crystal & method & remark & energy change on adsorbing a free atom at the step's foot (negative if bound) [eV] \\
\hline
single In adatom at a close-packed step of Cu(100) & r2SCAN+rVV10 & this method missed its lab check on metal adatoms & -3.471 \\